First-principles data

We ran DFT-PBEsol on CsCl-type LuPd in Pm-3m and found that its elastic stiffness coefficient c44 is 45.08 GPa, its Poisson's ratio (Voigt–Reuss–Hill average) is 0.335, its longitudinal sound velocity vl (polycrystalline) is 3.748 km/s, its polycrystalline shear wave velocity is 1.867 km/s and its elastic Debye temperature θD is 231.6 K.
When As3 In6 N2 P1 in P3m1 is calculated with MACE-MPA-0 (machine-learned potential), the elastic stiffness coefficient c44 is 19.83 GPa, the Poisson's ratio (Voigt–Reuss–Hill average) is 0.340, the Vickers hardness (empirical model) is 3.391 GPa, the longitudinal sound velocity vl (polycrystalline) is 4.096 km/s, the polycrystalline shear wave velocity is 2.015 km/s and the elastic Debye temperature θD is 232.5 K.
We ran PET-OMAD-S (machine-learned potential) on Ti6Zn2As in P-62m and found that its elastic stiffness coefficient c44 is 71.67 GPa, its Poisson's ratio (Voigt–Reuss–Hill average) is 0.309, its longitudinal sound velocity vl (polycrystalline) is 5.712 km/s, its polycrystalline shear wave velocity is 3.000 km/s and its elastic Debye temperature θD is 397.9 K.
When Ag2 Au1 In1 in I-4m2 is calculated with PET-OMat-S (machine-learned potential), the elastic stiffness coefficient c44 is 28.61 GPa, the Poisson's ratio (Voigt–Reuss–Hill average) is 0.424, the longitudinal sound velocity vl (polycrystalline) is 3.001 km/s, the polycrystalline shear wave velocity is 1.091 km/s and the elastic Debye temperature θD is 138.5 K.
We ran PET-MAD-S 1.6+D3(BJ) (machine-learned potential) on Ba2 Pt1 Se1 in R-3m and found that its elastic stiffness coefficient c44 is 31.32 GPa, its Poisson's ratio (Voigt–Reuss–Hill average) is 0.264, its longitudinal sound velocity vl (polycrystalline) is 3.276 km/s, its polycrystalline shear wave velocity is 1.856 km/s and its elastic Debye temperature θD is 189.9 K.
We ran PET-OMAD-S (machine-learned potential) on Au3 Pd1 Pt2 in P-3m1 and found that its elastic stiffness coefficient c44 is 26.24 GPa, its frequency of the highest optical mode at Γ in the computed cell is 191.9 cm^-1, its mixing energy relative to PtPd2 and PtAu2 in the P-3m1 structure is -30.08 meV/atom, its Poisson's ratio (Voigt–Reuss–Hill average) is 0.404, its longitudinal sound velocity vl (polycrystalline) is 3.723 km/s and its polycrystalline shear wave velocity is 1.494 km/s.
When Ti3Rh3Ni2B in P-62m is calculated with MACE-MPA-0 (machine-learned potential), the elastic stiffness coefficient c44 is 64.94 GPa, the frequency of the highest optical mode at Γ in the computed cell is 494.3 cm^-1, the Poisson's ratio (Voigt–Reuss–Hill average) is 0.337, the longitudinal sound velocity vl (polycrystalline) is 5.962 km/s, the polycrystalline shear wave velocity is 2.959 km/s and the elastic Debye temperature θD is 421.7 K.
We ran DFT-PBEsol on Cd4S2SeTe in R3m and found that its elastic stiffness coefficient c44 is 13.02 GPa, its Poisson's ratio (Voigt–Reuss–Hill average) is 0.365, its longitudinal sound velocity vl (polycrystalline) is 3.666 km/s, its polycrystalline shear wave velocity is 1.688 km/s and its elastic Debye temperature θD is 187.0 K.
When V1 W3 in P4/mmm is calculated with PET-OMAD-S (machine-learned potential), the elastic stiffness coefficient c44 is 102.2 GPa, the Poisson's ratio (Voigt–Reuss–Hill average) is 0.329, the longitudinal sound velocity vl (polycrystalline) is 4.935 km/s, the polycrystalline shear wave velocity is 2.494 km/s and the elastic Debye temperature θD is 337.2 K.
When H1 Ta1 Te2 in R3m is calculated with MACE-MPA-0+D3(BJ) (machine-learned potential), the elastic stiffness coefficient c44 is 18.65 GPa and the Poisson's ratio (Voigt–Reuss–Hill average) is 0.261.
When As4 Hg2 Si1 Sn1 in I-4 is calculated with PET-OMAD-S (machine-learned potential), the elastic stiffness coefficient c44 is 31.65 GPa, the Poisson's ratio (Voigt–Reuss–Hill average) is 0.320, the longitudinal sound velocity vl (polycrystalline) is 3.674 km/s, the polycrystalline shear wave velocity is 1.892 km/s and the elastic Debye temperature θD is 213.1 K.
We ran PET-OMAD-S (machine-learned potential) on As1 Cu2 S4 Zn1 in I-42m and found that its elastic stiffness coefficient c44 is 18.95 GPa, its Poisson's ratio (Voigt–Reuss–Hill average) is 0.392, its longitudinal sound velocity vl (polycrystalline) is 4.832 km/s, its polycrystalline shear wave velocity is 2.037 km/s and its elastic Debye temperature θD is 257.9 K.